Pm-3m MgAg(100) on Fm-3m CaO(100) was studied in r2SCAN+rVV10 with HSE06 band edges (remark: this method failed a lab check: a barrier's change between two metals on one substrate), where its Schottky barrier height for electrons equals 0.492 eV and its Schottky barrier height for holes equals 4.82 eV. Within r2SCAN+rVV10 with HSE06 band edges, a TaB<sub>2</sub>(0001) contact on PbO(100) (remark: this method failed a lab check: a barrier's change between two metals on one substrate) is found to have a Schottky barrier height for electrons of 0.608 eV and a Schottky barrier height for holes of 2.29 eV. Within r2SCAN+rVV10 with HSE06 band edges, Re(0001) on HfSiO4(101) (zircon structure) is found to have a Schottky barrier height for electrons of 3.50 eV. a NiS(11-20) contact on Y<sub>2</sub>SiO<sub>5</sub>(20-1) was studied in r2SCAN+rVV10 with HSE06 band edges (remark: this method failed a lab check: a barrier's change between two metals on one substrate), where its Schottky barrier height for electrons equals 3.70 eV and its Schottky barrier height for holes equals 2.86 eV. C2/m CuAl(11-2) on Fm-3m HfO2(110) was studied in r2SCAN+rVV10 with HSE06 band edges (remark: this method failed a lab check: a barrier's change between two metals on one substrate), where its Schottky barrier height for electrons equals 0.971 eV and its Schottky barrier height for holes equals 4.46 eV. Within r2SCAN+rVV10 with HSE06 band edges, a tetragonal YSi<sub>2</sub>(103) contact on BaGeO<sub>3</sub>(001) (remark: this method failed a lab check: a barrier's change between two metals on one substrate) is found to have a Schottky barrier height for electrons of 0.890 eV and a Schottky barrier height for holes of 4.61 eV. Within r2SCAN+rVV10 with HSE06 band edges, the Cu(111)–1L MoS<sub>2</sub> interface (remark: this method failed a lab check: a barrier's change between two contacts, against spectra) is found to have a Schottky barrier height for electrons of 0.493 eV and a Schottky barrier height for holes of 1.58 eV. Within r2SCAN+rVV10 with HSE06 band edges, a TiN(100) contact on Ca<sub>4</sub>Al<sub>6</sub>O<sub>13</sub>(100) (remark: this method failed a lab check: a barrier's change between two metals on one substrate) is found to have a Schottky barrier height for electrons of 1.06 eV and a Schottky barrier height for holes of 4.54 eV. a ThSe(100) contact on SnS<sub>2</sub>(0001) was studied in r2SCAN+rVV10 with HSE06 band edges (remark: this method failed a lab check: a barrier's change between two metals on one substrate), where its Schottky barrier height for electrons equals 0.946 eV and its Schottky barrier height for holes equals 1.34 eV. a ScAl<sub>3</sub>(110) contact on SrBiO<sub>3</sub>(010) was studied in r2SCAN+rVV10 with HSE06 band edges (remark: this method failed a lab check: a barrier's change between two metals on one substrate), where its Schottky barrier height for electrons equals -0.392 eV and its Schottky barrier height for holes equals 1.48 eV. Within r2SCAN+rVV10 with HSE06 band edges, a film of Cd(0001) on tetragonal zirconia-structured ZrO<sub>2</sub>(101) is found to have a Schottky barrier height for electrons of 1.14 eV. Within r2SCAN+rVV10 with HSE06 band edges, a film of Cu(111) on Nb<sub>2</sub>O<sub>5</sub>(111) is found to have a Schottky barrier height for electrons of 0.488 eV. a ScAl<sub>3</sub>(100) contact on NiF<sub>2</sub>(100) was studied in r2SCAN+rVV10 with HSE06 band edges (remark: this method failed a lab check: a barrier's change between two metals on one substrate), where its Schottky barrier height for electrons equals 2.70 eV and its Schottky barrier height for holes equals 3.29 eV. the Sn(101)–1L ZrS<sub>2</sub> interface was studied in r2SCAN+rVV10 with HSE06 band edges (remark: this method failed a lab check: a barrier's change between two contacts, against spectra), where its Schottky barrier height for electrons equals 0.320 eV and its Schottky barrier height for holes equals 1.67 eV. a RuB<sub>2</sub>(001) contact on rhombohedral MoS<sub>2</sub>(0001) was studied in r2SCAN+rVV10 with HSE06 band edges (remark: this method failed a lab check: a barrier's change between two metals on one substrate), where its Schottky barrier height for electrons equals 0.384 eV and its Schottky barrier height for holes equals 1.03 eV. Within r2SCAN+rVV10 with HSE06 band edges, P-6m2 TaN(10-10) on P21/c Bi2O3(010) (remark: this method failed a lab check: a barrier's change between two metals on one substrate) is found to have a Schottky barrier height for electrons of -0.145 eV and a Schottky barrier height for holes of 3.21 eV. a LaSb(100) contact on CaF<sub>2</sub>(111) was studied in r2SCAN+rVV10 with HSE06 band edges (remark: this method failed a lab check: a barrier's change between two metals on one substrate), where its Schottky barrier height for electrons equals 2.88 eV and its Schottky barrier height for holes equals 6.62 eV. Within r2SCAN+rVV10 with HSE06 band edges, monolayer MoTe2 on Al(111) (remark: this method failed a lab check: a barrier's change between two contacts, against spectra) is found to have a Schottky barrier height for electrons of 0.448 eV and a Schottky barrier height for holes of 0.928 eV. an Au(110) contact on ZnGeAs<sub>2</sub>(110) was studied in r2SCAN+rVV10 with HSE06 band edges (remark: this method failed a lab check: a barrier's change between two metals on one substrate), where its Schottky barrier height for electrons equals 0.667 eV and its Schottky barrier height for holes equals 0.354 eV. an YGe(001) contact on ZnO(10-10) was studied in r2SCAN+rVV10 with HSE06 band edges (remark: this method failed a lab check: a barrier's change between two metals on one substrate), where its Schottky barrier height for electrons equals -0.0945 eV and its Schottky barrier height for holes equals 2.62 eV. Within r2SCAN+rVV10 with HSE06 band edges, a NiMnSb(111) contact on SiO<sub>2</sub>(110) (I-42d) (remark: this method failed a lab check: a barrier's change between two metals on one substrate) is found to have a Schottky barrier height for electrons of 3.43 eV and a Schottky barrier height for holes of 4.40 eV. a Ni<sub>3</sub>Si(100) contact on SrTiO<sub>3</sub>(100) was studied in r2SCAN+rVV10 with HSE06 band edges (remark: this method failed a lab check: a barrier's change between two metals on one substrate), where its Schottky barrier height for electrons equals 0.435 eV and its Schottky barrier height for holes equals 2.90 eV. Within r2SCAN+rVV10 with HSE06 band edges, a SrPd<sub>2</sub>(111) contact on hexagonal MoS<sub>2</sub>(0001) (remark: this method failed a lab check: a barrier's change between two metals on one substrate) is found to have a Schottky barrier height for electrons of 0.367 eV and a Schottky barrier height for holes of 1.08 eV. a Pt<sub>2</sub>Si(100) contact on ZnSiN<sub>2</sub>(100) was studied in r2SCAN+rVV10 with HSE06 band edges (remark: this method failed a lab check: a barrier's change between two metals on one substrate), where its Schottky barrier height for electrons equals 2.71 eV and its Schottky barrier height for holes equals 2.17 eV. an Al(111) contact on Ca<sub>2</sub>PI(0001) was studied in r2SCAN+rVV10 with HSE06 band edges (remark: this method failed a lab check: a barrier's change between two metals on one substrate), where its Schottky barrier height for electrons equals 0.770 eV and its Schottky barrier height for holes equals 1.55 eV. a K(110) contact on cubic ZnS(110) was studied in r2SCAN+rVV10 with HSE06 band edges (remark: this method failed a lab check: a barrier's change between two metals on one substrate), where its Schottky barrier height for electrons equals 0.953 eV and its Schottky barrier height for holes equals 2.45 eV. a TiAl(101) contact on GdNbO<sub>4</sub>(22-1) was studied in r2SCAN+rVV10 with HSE06 band edges (remark: this method failed a lab check: a barrier's change between two metals on one substrate; 4f levels left out), where its Schottky barrier height for electrons equals 1.12 eV and its Schottky barrier height for holes equals 4.07 eV. a TiIr<sub>3</sub>(100) contact on InP(100) was studied in r2SCAN+rVV10 with HSE06 band edges (remark: this method failed a lab check: a barrier's change between two metals on one substrate), where its Schottky barrier height for electrons equals 0.825 eV and its Schottky barrier height for holes equals 0.557 eV. Within r2SCAN+rVV10 with HSE06 band edges, a fcc Co(110) contact on cubic CdSe(110) (remark: this method failed a lab check: a barrier's change between two metals on one substrate) is found to have a Schottky barrier height for electrons of -0.298 eV and a Schottky barrier height for holes of 1.69 eV. a Ta<sub>2</sub>GaC(0001) contact on hexagonal CdS(0001)A was studied in r2SCAN+rVV10 with HSE06 band edges (remark: this method failed a lab check: a barrier's change between two metals on one substrate), where its Schottky barrier height for electrons equals -0.170 eV and its Schottky barrier height for holes equals 2.36 eV. Within r2SCAN+rVV10 with HSE06 band edges, a CuAu<sub>3</sub>(110) contact on cubic La<sub>2</sub>O<sub>3</sub>(110) (remark: this method failed a lab check: a barrier's change between two metals on one substrate) is found to have a Schottky barrier height for electrons of 1.89 eV and a Schottky barrier height for holes of 3.02 eV. Within r2SCAN+rVV10 with HSE06 band edges, a Hf(10-10) contact on Cu<sub>2</sub>ZnSiS<sub>4</sub>(110) (remark: this method failed a lab check: a barrier's change between two metals on one substrate) is found to have a Schottky barrier height for electrons of 1.07 eV and a Schottky barrier height for holes of 1.63 eV.